Simulation summary

compound & symmetry & method & remark & excess enthalpy over a mechanical mixture of Amm2 VPd3Ni2Si3 and Amm2 VPd3Ni2Ge3 [meV atom⁻¹] \\
\hline
GeNi2Pd3Si2V & Pm & PBEsol & doubtful: the cell and its end members may not have kept one structure & -17.81 \\